Computed values

We ran transition-state theory on r2SCAN+rVV10 on the reaction Ru(PhEt)(Et-chd) → Ru(PhEt)* + Et-chd* (Ru(PhEt)(Et-chd) = (1-ethyl-1,4-cyclohexadiene)(ethylbenzene)ruthenium) at a full inhibitor layer of trimethoxy(propyl)silane (bound by Si(nPr)(OMe)3 → SiC6H15O3* + ½ H2; 1.9 per nm²) on bare Ru(0001) slab (lateral cell area 1.57 nm², under 10 Pa of gas) (remark: not checked against measurements; a by-product's leaving isn't counted; a higher saddle may lie on the way; a spectator ligand has slipped on or left its metal; from a constrained structure, not a true saddle; the inhibitors move aside, over an unknown barrier; the product can fall back, so it assumes a further step that takes 1 s; with estimated vibrations) and found that its log10(net TOF / s⁻¹) at 150 °C, without competing reactions is -22.3, its log10(net TOF / s⁻¹) at 250 °C, without competing reactions is -18.1 and its log10(net TOF / s⁻¹) at 350 °C, without competing reactions is -16.5.
When gaseous AlCl2(NSi2H6) (name: dichloro(disilylamido)aluminium) is calculated with ωB97M-V//ωB97X-D3(BJ), the N 2p character of the orbital vacated on vertical ionization is 63 %, the H 1s character of the orbital vacated on vertical ionization is 28 % and the rms radius of the orbital vacated by ionization without geometry relaxation is 1.9 Å.
When randomly placed Ta vacancies in Ta2Si (I4/mcm) (6.2 per 100 lattice sites, or 9% of the Ta sites) is calculated with PBEsol, the crystal density is 12.8 g cm⁻³ and the relative volume difference from the pristine crystal with the same number of sites (uncertain by 0.5 percentage points or more) is -2.0 %.
When an ordered monolayer of the silanetriol C11H26O4Si (O-H* + R-Si(OH)3 → O-Si(OH)2R* + H2O, R = 11-hydroxyundecyl) on α-quartz SiO2(0001) with 9.7 geminal silanols per nm² is calculated with rev-vdW-DF2 (remark: this kind of calculation missed its lab check; the silanes aren't cross-linked; at one density or more, includes a rearrangement of the surface), the most favorable packing density by energy per molecule (3.25 or 4.87) is 4.87 molecules/nm².
When interstitial molecular O₂ in amorphous indium zinc oxide (In:Zn = 1:2) (at a site beside a void where it rests at charge 0 as a triplet O2 molecule, with O bonded to no metal, and O bonded to Zn at 2.34 Å, Zn at 2.44 Å) is calculated with HSE06 (relaxed in HSE06) (remark: a learned potential made the glass; not checked against measurements, and a related check on crystals missed; one site in one model), the (-/2-) level's depth below the conduction band minimum is 0.26 eV.
When an O atom (neighbours Ga at 1.85 Å (which has 4 O), Zn at 2.03 Å (4 O), In at 2.13 Å (5 O); 3.26 Å from the defect) at an O vacancy (charge +2; the missing O was bonded to 3 In; nearest metals In at 2.3 Å, In at 2.5 Å, In at 3.0 Å, In at 3.2 Å and In at 3.3 Å) in amorphous indium gallium zinc oxide with an atomic ratio of In:Ga:Zn = 5:1:6 is calculated with r2SCAN (remark: not checked against measurements; a learned potential made the glass; includes a lasting rearrangement of the glass; without the cell's charged background, about 0.2 eV higher per unit of positive charge; with the core hole its sign may differ), the initial-state O 1s core-level shift (CLS) from the mean O binding energy in the defect-free film is -0.15 eV and the O 1s BE shift (initial state only, same atom, defective minus pristine) is -0.79 eV.
We ran r2SCAN+rVV10 on acetylacetone (enol) adsorbed on bare NiSi(010), in the setting Pnma, whose b is the shortest axis (molecular adsorbate, areal density 0.89 nm⁻²) (remark: the thin slab distorts; the surface is metastable, as it has a lower form) and found that its closest bonding distance of adsorbate C to surface Ni is 2.16 Å, its closest bonding distance of adsorbate C to surface Si is 1.97 Å and its closest bonding distance of adsorbate O to surface Si is 1.80 Å.
We ran HSE06 (partly with r2SCAN force constants) + T-matrix and Boltzmann transport on Sb replacing Zn (Sb_{Zn}) in wurtzite ZnO (defect charge +3, concentration 1e20 cm⁻³, carrier-phonon scattering not included) (remark: the same calculation in r2SCAN missed its lab check on dopants that give free carriers; the defect's scattering is probably a little low; the change in the bonds probably reaches beyond the atoms calculated) and found that its avg. phonon-defect scattering rate (ΔIFC only, f = 1.5 THz) is 9.0 ns⁻¹, its avg. phonon-defect scattering rate (ΔIFC only, f = 2 THz) is 41 ns⁻¹, its avg. phonon-defect scattering rate (ΔIFC only, f = 3 THz) is 110 ns⁻¹ and its avg. phonon-defect scattering rate (ΔIFC only, f = 4 THz) is 100 ns⁻¹.